DFT results

| formula | symmetry | method | spectral reflectance R(λ) at 450 nm [%] | spectral reflectance R(λ) at 550 nm [%] | spectral reflectance R(λ) at 633 nm [%] | spectral reflectance R(λ) at 650 nm [%] |
|---|---|---|---|---|---|---|
| TaRh2Pt3 | Fddd, #70 | r²SCAN | 57 | 61 | 64 | 65 |
| Ti5Ta2Rh | Fmm2, #42 | r²SCAN | 53 | 60 | 57 | 58 |
| Ba2Pt4AuGe3 | P-4m2 | r²SCAN | 41 | 53 | 47 | 49 |
| La2RuPt3Si4 | P-4m2, #115 | r²SCAN | 44 | 46 | 49 | 50 |
| SrBiSb2 | P4/mmm, #123 | r2SCAN+rVV10 | 74 | 77 | 80 | 80 |
| La2Pd3GaSn4 | P-4m2 | r²SCAN | 49 | 52 | 56 | 57 |
| Ca2Ni2Ga3 | C2/m | r²SCAN | 49 | 52 | 51 | 51 |
| Ir2TiGe | I4/mmm | r²SCAN | 54 | 51 | 51 | 51 |
| YPdCu4 | P-6m2, #187 | r²SCAN | 52 | 55 | 61 | 62 |
| Mg6Ni2Sn | Immm, #71 | r²SCAN | 65 | 63 | 64 | 64 |
| Sc5NiRh4 | P4/mmm, #123 | r²SCAN | 30 | 41 | 57 | 58 |
| Pd9AuIn2 | P4/mmm | r²SCAN | 54 | 61 | 64 | 65 |